Computed values

HSE06 gives Ag migration by the interstitial mechanism in rutile SnO2 [P42/mnm] (path: the lowest for long-range travel along one line, charge +2) (remark: the supercell may bias an open shell's anisotropy; not checked against measurements) a slope of the migration barrier with tensile biaxial strain in the (001) plane of -6 meV/% and a slope of the migration barrier with tensile strain under uniaxial stress along [100] of -1 meV/%.